Calculated properties

gas-phase reaction ScBr3 + H2O → ScBr2(OH) + HBr by CCSD(T)//PBE0-D3(BJ) (remark: not checked against measurements; the saddle lies below the separated products; the reactants first form a complex; the barrier from the reactants' complex may be much higher) => apparent enthalpy barrier of the single step at 298 K, relative to infinitely separated reactants -32.0 kJ/mol
gas-phase reaction CoCp(CO)2 + Si(OH)4 → Co(OSi(OH)3)(CO)2 + CpH, second reactant: a molecular model of a silanol, in a model with no Si-H; surface modeled: silica by PW6B95-D3(BJ)//ωB97X-D3(BJ) (remark: not checked against measurements; part of the path wasn't followed, so the barrier may be higher) => ΔH‡ (298 K, singlet path, vs. separated reactants) 142.7 kJ/mol
the gas-phase reaction MoH2Cp2 + cyclo[OSiH2OSiH2OSiH2OSiH2] → MoH(OSiH2OSiH2OSiH2OSiH3)Cp2, second reactant: a molecular model of a siloxane ring of four Si; surface modeled: silica by ωB97M-V//ωB97X-D3(BJ) (remark: not checked against measurements; part of the path wasn't followed, so the barrier may be higher) => ΔH‡ (298 K, singlet path, vs. separated reactants) 194.3 kJ/mol
gas-phase reaction Sn(NMe2)4 + H2S → Sn(NMe2)3(SH) + HNMe2 by ωB97M(2)//PBE0-D3(BJ) (remark: not checked against measurements; the reactants first form a complex; the barrier from the reactants' complex may be much higher) => apparent enthalpy barrier of the single step at 298 K, relative to infinitely separated reactants -2.4 kJ/mol
the gas-phase silylation HfF4 + SiH4 → Hf(SiH3)F3 + HF by PBE0-D3(BJ)//ωB97X-D3(BJ) (remark: not checked against measurements; the saddle lies below the separated products) => ΔH‡ (298 K, singlet path, vs. separated reactants) 180.7 kJ/mol
gas-phase reaction Hf(CH3)2Cp2 → Hf(cyclo[CCHCHCHCH])(CH3)Cp + CH4 by r2SCAN+rVV10//PBE0-D3(BJ) (remark: the same calculation in ωB97M-V missed its lab check on main-group barriers) => activation enthalpy of an individual reaction step at 298 K 227.4 kJ/mol
gas-phase reaction TeBr2 + H2O → TeBr(OH) + HBr by ωB97M(2)//PBE0-D3(BJ) (remark: not checked against measurements; the barrier from the reactants' complex may be much higher) => apparent enthalpy barrier of the single step at 298 K, relative to infinitely separated reactants 70.3 kJ/mol
protolytic cleavage of a ligand from NbF<sub>5</sub> by CH<sub>3</sub>CH(CH<sub>3</sub>)OH yielding Nb(CH<sub>3</sub>CH(CH<sub>3</sub>)O)F<sub>4</sub> and HF in the gas phase by r2SCAN-D4//ωB97X-D3(BJ) (remark: the same calculation in ωB97M-V missed its lab check on activation energies; the saddle lies below the separated products) => ΔH‡ (298 K, singlet path, vs. separated reactants) -18.2 kJ/mol
gas-phase reaction In(NMe2)3 + H2O → In(NMe2)2(OH) + HNMe2 by PBE0-D3(BJ) (remark: not checked against measurements; the saddle lies below the separated products; the reactants first form a complex; the barrier from the reactants' complex may be much higher) => apparent enthalpy barrier of the single step at 298 K, relative to infinitely separated reactants -49.7 kJ/mol, entropy of the transition state relative to the separated reactants at 298 K and 1 bar, single step -157 J/(mol K)
gas-phase reaction GeMe3(NMe2) → GeHMe3 + MeN=CH2 by CCSD(T)//PBE0-D3(BJ) (remark: not checked against measurements) => single-step barrier height in enthalpy at 298 K 339.9 kJ/mol
the gas-phase reaction HfI4 + Si(OCH3)(OSiH3)3 → Hf(CH3O)I3 + SiI(OSiH3)3, second reactant: a molecular model of a methoxy group; surface modeled: silica by ωB97M-V//ωB97X-D3(BJ) (remark: not checked against measurements; the saddle lies below the separated products; another of the model's groups binds in the highest saddle, which may lie too low) => ΔH‡ (298 K, singlet path, vs. separated reactants) -7.1 kJ/mol
gas-phase reaction Ge(nBu)Cl3 → GeHCl3 + C4H8, C4H8: 1-butene by PBE0-D3(BJ) (remark: not checked against measurements) => single-step barrier height in enthalpy at 298 K 314.8 kJ/mol, entropy of activation at 298 K and 1 bar (one step) -10 J/(mol K)
the gas-phase reaction MoO2Br2 + Si(OH)(CH3)(OSiH3)2 → MoO2(OSi(CH3)(OSiH3)2)Br + HBr, second reactant: a molecular model of a silanol beside a methyl; surface modeled: a low-k organosilicate by ωB97M-V//ωB97X-D3(BJ) (remark: not checked against measurements) => ΔH‡ (298 K, singlet path, vs. separated reactants) 23.5 kJ/mol
the gas-phase ligand exchange WCl5 + SiH2Cl2 → WHCl4 + SiHCl3 by ωB97M-V//ωB97X-D3(BJ) (remark: not checked against measurements; strong spin-orbit coupling is left out) => enthalpic barrier at 298 K from infinitely separated reactants along the doublet reaction path 53.6 kJ/mol
gas-phase silylation Mo(CH2CHCH2)Cp(CO)2 + Si2H6 → Mo(SiH3)Cp(CO)2 + SiH3CH2CHCH2 by PW6B95-D3(BJ)//ωB97X-D3(BJ) (remark: not checked against measurements) => ΔH‡ (298 K, singlet path, vs. separated reactants) 174.6 kJ/mol
gas-phase reaction CoCp(CO) + Si(OH)2(OSiH3)2 → CoH(OSi(OH)(OSiH3)2)Cp(CO), second reactant: a molecular model of a geminal silanol; surface modeled: silica by r2SCAN-D4//ωB97X-D3(BJ) (remark: not checked against measurements) => ΔH‡ (298 K, singlet path, vs. separated reactants) 29.2 kJ/mol
gas-phase reaction HfCp2Cl2 + cyclo[NHSiH2NHSiH2] → Hf(NHSiH2NHSiH2(cyclo[CHCHCHCHCH]))CpCl2, second reactant: a molecular model of a silazane ring of two Si; surface modeled: silicon nitride by PBE0-D3(BJ)//ωB97X-D3(BJ) (remark: not checked against measurements; a structure keeps a stray imaginary mode) => ΔH‡ (298 K, singlet path, vs. separated reactants) 82.9 kJ/mol
gas-phase reaction cyclo[CH2CH2CH2CH2CH2CH2CH2CH2] → cyclo[CH2CH2CH2CH2CH2CH2CHCH] + H2 by optB88-vdW//PBE0-D3(BJ) (remark: the same calculation in ωB97M-V missed its lab check on main-group barriers) => activation enthalpy of an individual reaction step at 298 K 439.8 kJ/mol
formation of PtOCl2(CO) and N2 from PtCl2(CO) and N2O by gas-phase O-atom transfer by CCSD(T)//ωB97X-D3(BJ) (remark: the same calculation in ωB97M-V missed its lab check on activation energies; strong spin-orbit coupling is left out; its basis overbinds saddles with such heavy atoms, so the barrier is probably too low) => ΔH‡ (298 K, singlet path, vs. separated reactants) 86.7 kJ/mol
gas-phase protolysis MoH2Cp2 + HCOOH → MoH2(HCOO)Cp + CpH by r2SCAN-D4//ωB97X-D3(BJ) (remark: the same calculation in ωB97M-V missed its lab check on activation energies; the saddle lies below the separated products) => ΔH‡ (298 K, singlet path, vs. separated reactants) 117.9 kJ/mol
gas-phase reaction CoCp(CO)2 + H2O → Co(OH)(CO)2 + CpH by r2SCAN-D4//PBE0-D3(BJ) (remark: not checked against measurements; the saddle lies below the separated products; the products need a change of spin; the barrier from the reactants' complex may be much higher) => apparent enthalpy barrier of the single step at 298 K, relative to infinitely separated reactants 145.2 kJ/mol
gas-phase reaction HfCp2Cl2 + Si(O)(OSiH3)2 → Hf(OSi(OSiH3)2(cyclo[CHCHCHCHCH]))CpCl2, second reactant: a molecular model of a silanone, which is an Si=O; surface modeled: silica by PBE0-D3(BJ)//ωB97X-D3(BJ) (remark: not checked against measurements) => ΔH‡ (298 K, singlet path, vs. separated reactants) 33.0 kJ/mol
gas-phase reaction PBr3 + NH3 → PBr2(NH2) + HBr by PBE0-D3(BJ) (remark: not checked against measurements; the barrier from the reactants' complex may be much higher) => apparent enthalpy barrier of the single step at 298 K, relative to infinitely separated reactants 18.1 kJ/mol, entropy of the transition state relative to the separated reactants at 298 K and 1 bar, single step -144 J/(mol K)
the gas-phase protolysis SiHCl3 + HI → SiHCl2I + HCl by PW6B95-D3(BJ)//ωB97X-D3(BJ) (remark: the same calculation in ωB97M-V missed its lab check on activation energies) => ΔH‡ (298 K, singlet path, vs. separated reactants) 156.2 kJ/mol
gas-phase reaction Cr(hfac)3 + H2O → Cr(OH)(hfac)2 + Hhfac, hfac: hexafluoroacetylacetonato by r2SCAN-D4//PBE0-D3(BJ) (remark: not checked against measurements; the saddle lies below the separated products; the barrier from the reactants' complex may be much higher) => apparent enthalpy barrier of the single step at 298 K, relative to infinitely separated reactants 98.4 kJ/mol
gas-phase reaction SiEt(OMe)3 → SiH(OMe)3 + C2H4 by r2SCAN-D4//PBE0-D3(BJ) (remark: not checked against measurements) => single-step barrier height in enthalpy at 298 K 326.7 kJ/mol
gas-phase reaction HfCpCl3 + SiH(NH2)3 → HfHCl3 + Si(NH2)3(cyclo[CHCHCHCHCH]), second reactant: a molecular model of a hydride on nitride; surface modeled: silicon nitride by PW6B95-D3(BJ)//ωB97X-D3(BJ) (remark: not checked against measurements; the saddle lies below the separated products; another of the model's groups binds in the highest saddle, which may lie too low) => ΔH‡ (298 K, singlet path, vs. separated reactants) 121.1 kJ/mol
gas-phase reaction MoO2I2 + H2 → MoO2HI + HI by PBE0-D3(BJ)//ωB97M-V (remark: not checked against measurements) => apparent enthalpy barrier of the single step at 298 K, relative to infinitely separated reactants 136.0 kJ/mol
vapor-phase conversion of NbBr<sub>5</sub> and CH<sub>3</sub> into NbBr<sub>4</sub> and CH<sub>3</sub>Br by an abstraction mechanism by PBE0-D3(BJ)//ωB97X-D3(BJ) (remark: the same calculation in ωB97M-V missed its lab check on activation energies) => enthalpic barrier at 298 K from infinitely separated reactants along the doublet reaction path -2.3 kJ/mol
addition reaction VOCl<sub>3</sub> + CH<sub>3</sub>OH → V(CH<sub>3</sub>O)(OH)Cl<sub>3</sub> in the gas phase by ωB97M-V//ωB97X-D3(BJ) (remark: not checked against measurements) => ΔH‡ (298 K, singlet path, vs. separated reactants) 126.7 kJ/mol
the gas-phase reaction GaH2Me → GaH + CH4 by ωB97M-V//PBE0-D3(BJ) (remark: not checked against measurements) => single-step barrier height in enthalpy at 298 K 271.4 kJ/mol, one-step activation free energy at 298 K and 1 bar 268 kJ/mol, one-step activation free energy at 500 K and 1 bar 265 kJ/mol, one-step activation free energy at 700 K and 1 bar 261 kJ/mol
protolytic elimination of HCl from GeCl<sub>4</sub> + HI to form GeCl<sub>3</sub>I in the gas phase by CCSD(T)//ωB97X-D3(BJ) (remark: the same calculation in ωB97M-V missed its lab check on activation energies; its basis overbinds saddles with such heavy atoms, so the barrier is probably too low) => ΔH‡ (298 K, singlet path, vs. separated reactants) 146.5 kJ/mol